Calculated properties

r2SCAN+U run on LiMg14Ni4TcO20 (space group P2/m) finished: calculated E_gap = 0.51 eV
r2SCAN0 run on K2Y3BO4N2 (space group R-3m) finished: net magnetic moment μ = 0.00 μB per atom
r2SCAN meta-GGA run on Mg₄NbRh₄Ga (space group No. 38) finished: shear modulus of elasticity = 58 GPa, Young's modulus E = 147 GPa
r2SCAN+rVV10 run on Sr₅Bi₂Sb₂ (space group No. 64), (100) facet finished: surface energy σ = 0.67 J/m^2
r2SCAN meta-GGA run on ZrNb2C2 (space group Immm), neutral C vacancy finished: M_tot(with vacancy) − M_tot(pristine) = 0.00 μB
r2SCAN meta-GGA run on Ni₃InSnS₂ (space group No. 10) finished: net magnetic moment μ = 0.00 μB per atom
r2SCAN+rVV10 run on Sn(CN₂)₂ (space group No. 60) finished: average volume per atom = 14.1 Å3/atom
r2SCAN+U run on Ra₃Mo₂O₉ (space group No. 167) (remark: without LO-TO splitting) finished: ω_max(Γ) = 837 cm-1
r2SCAN+rVV10 run on RaB₂O₄ (space group No. 60) finished: average volume per atom = 14.8 Å3/atom
r2SCAN meta-GGA run on ScTi₃Ru₆Si₂ (space group No. 71), point defect V_Ti[0], Ti-rich finished: formation enthalpy = 4.59 eV
r2SCAN+rVV10 run on BaTaO₂N (space group No. 63) finished: average volume per atom = 14.8 Å3/atom
r2SCAN meta-GGA run on HfTi₄N₄ (space group No. 87), copper dissolved at low concentration finished: solution enthalpy ΔH_sol of copper = 2.27 eV, Cu solution enthalpy at saturation = 2.35 eV, Cu impurity relaxation volume Ω_rel = -3.7 Å³, excess of the dissolution enthalpy at saturation over its element-referenced value = 0.09 eV
r2SCAN meta-GGA run on CeFeGe₂ (space group No. 71) finished: D_calc = 7.47 g/cm^3, energy above the convex hull of competing phases = 98 meV/atom, crystal binding energy relative to isolated atoms = 4.55 eV per atom, total DOS at the Fermi energy = 0.67 per eV per atom
the study of a defect (r2SCAN, against HSE06's band edges, with one trapped carrier's self-interaction removed) run on MgBe₃Te₄ (space group No. 31), point defect Cu_Be finished: defect formation energy E_f (EF at midgap, most favorable chemical potentials) = -0.41 eV
r2SCAN meta-GGA run on HfNbC₂ (space group No. 123) finished: net magnetic moment μ = 0.00 μB per atom
HSE06 hybrid DFT run on Zr₂₃Sn₈RuO₆₄ (space group No. 111) finished: calculated E_gap = 3.45 eV